First-principles data

W2MnB4 (Immm), (001) surface; DFT (r2SCAN); surface energy: 2.3 J/m^2